Computed values

We ran HSE06 + spin-orbit coupling on p-type carriers in cubic aluminum trifluoride (AlF₃) in Im-3, cubic (remark: The holes are so heavy that they may hop rather than move in bands, which the calculation assumes) and found that its Seebeck coefficient (1e+18 cm⁻³ doping, 900 K) is 903 uV/K, its Seebeck coefficient (1e+19 cm⁻³ doping, 900 K) is 705 uV/K, its Seebeck coefficient (1e+20 cm⁻³ doping, 900 K) is 507 uV/K and its Seebeck coefficient (1e+21 cm⁻³ doping, 900 K) is 308 uV/K.